| Compound | Symmetry | Functional | Result |
|---|---|---|---|
| MgInVO4 | P41 | r2SCAN+U | saturation magnetic polarisation Js 0.28 T |
| KMn(CN)3 | P21/c | DFT-r2SCAN | saturation magnetic polarisation Js 0.19 T |
| triclinic CsPuBr2Cl6 | P-1, no. 2 | r2SCAN+rVV10 | saturation magnetic polarisation Js 0.11 T |
| tetragonal Sr2LaAl2O7 | I4/mmm, no. 139 | DFT-r2SCAN | saturation magnetic polarisation Js 0.081 T; spin polarization P at the Fermi energy -96 % |
| monoclinic Bi2NiCrO6 | P21/c, no. 14 | r2SCAN+U | saturation magnetic polarisation Js 0.40 T; spin polarization P at the Fermi energy 100 % |
| rhombohedral ScVO3 | R-3, no. 148 | r2SCAN+U | saturation magnetic polarisation Js 0.43 T |
| orthorhombic Ta3MnFe2 | Cmmm, no. 65 | DFT-r2SCAN | saturation magnetic polarisation Js 0.26 T; spin polarization P at the Fermi energy 61 % |
| monoclinic Ti8CN3 | C2/m, no. 12 | DFT-r2SCAN | saturation magnetic polarisation Js 0.18 T; spin polarization P at the Fermi energy 0.0 % |
| cubic K4NaMg3F12 | Im-3m, no. 229 | DFT-r2SCAN | saturation magnetic polarisation Js 0.043 T; spin polarization P at the Fermi energy -98 % |
| Sc3ZrIr4 | R-3m | DFT-r2SCAN | saturation magnetic polarisation Js 0.074 T; spin polarization P at the Fermi energy 39 % |
| Fe3RhO | Pm-3m | DFT-r2SCAN | saturation magnetic polarisation Js 1.92 T; spin polarization P at the Fermi energy -75 % |
| tetragonal BaCoF4 | I4/mcm, no. 140 | r2SCAN+U | saturation magnetic polarisation Js 0.35 T |